DFT results

KBrF (space group #139) / r²SCAN+rVV10 / energy spacing of the two uppermost valence bands 0.78 eV